Calculated properties

BiTeF (R-3m)
functional: r2SCAN meta-GGA
formation energy: -1.2 eV/atom

ZnIn3AsSe4 (#1)
functional: HSE06 hybrid DFT
formation energy: -0.6 eV/atom